Calculated properties

formula, symmetry, functional, result
ZnBe2Te3, Cc, "the study of doping limits (r2SCAN, against HSE06's band edges)", "upper limit of the Fermi level under n-type doping, measured down from the CBM 0.871 eV; p-type pinning energy relative to the VBM -0.80 eV"
Hf3GeN, Cmcm, "r2SCAN, quasi-harmonic to first order", "mean linear thermal expansion coefficient at 300 K from r2SCAN 7.1 10⁻⁶/K; average linear thermal expansion coefficient from 300 to 1000 K calculated with r2SCAN 7.7 10⁻⁶/K; Grüneisen γ (300 K, r²SCAN) 1.62; constant-volume thermal pressure coefficient at 300 K from the r2SCAN functional 3.76 MPa/K"
2H-WSe2, P63/mmc, r2SCAN+D4, sliding barrier ΔE_slide 2.55 meV/Å^2; interlayer slip barrier (harder-to-shear interface if there are two) 2.55 meV/Å^2
Ag2HgSiO4, I-4, HSE06 hybrid DFT, calculated smallest direct gap 1.80 eV; bandgap calculated with spin–orbit coupling (SOC) 0.63 eV; ρ 7.67 g/cc; energy relative to the most stable decomposition products 85 meV/atom